DFT results

optB88-vdW gives AlCuNi (Cmcm, no. 63) an energy of formation of -0.41 eV per atom. DFT-PBEsol gives Au₅Cu (Cmmm, no. 65) an energy of formation of -0.02 eV per atom. LAK gives GaAl3N3As (R3m) an energy of formation of -0.76 eV per atom. MACE-MPA-0 (machine-learned potential) gives W₂Ti₂CN (Imm2, no. 44) (remark: doubtful: it relaxed to a cell whose proportions differ from the given one's by over 8%) an energy of formation of -0.57 eV per atom. DFT (LDA) gives Pd₂ZrP₂ (P3̄m1, no. 164) an energy of formation of -0.91 eV per atom. rVV10 gives HgCaAsCl (R3̄m, no. 166) an energy of formation of -1.17 eV per atom. rMS-RPBEl predicts that InLaN (P4/nmm, no. 129) has an energy of formation of -0.62 eV per atom. DFT-r2SCAN predicts that Sn7STe6 (R-3m) has an energy of formation of -0.27 eV per atom. r2SCAN+SOC gives Ti₄C₅ (I4/m, no. 87) an energy of formation of -0.17 eV per atom. OFR2 predicts that Ga₃InAsSb₃ (R3m, no. 160) (remark: doubtful: it includes the strain energy of another functional's geometry) has an energy of formation of -0.18 eV per atom. SevenNet-0 (machine-learned potential) gives InFe (P6/mmm, no. 191) an energy of formation of 0.12 eV per atom. DFT (LDA) predicts that CuRu₃Y₂ (R3̄m, no. 166) has an energy of formation of -0.27 eV per atom. r2SCAN+D3(BJ) predicts that AlBi₃S₆ (R3m, no. 160) has an energy of formation of -0.61 eV per atom. DFT-PBEsol predicts that Al₂La₂SeS₃ (Cm, no. 8) has an energy of formation of -1.50 eV per atom. r2SCAN+rVV10 gives Ta3NbAs4Se4 (Pm) an energy of formation of -0.52 eV per atom. MACE-MPA-0 (machine-learned potential) gives In₂GaZnAu₄Ba₂ (C222, no. 21) an energy of formation of -0.53 eV per atom.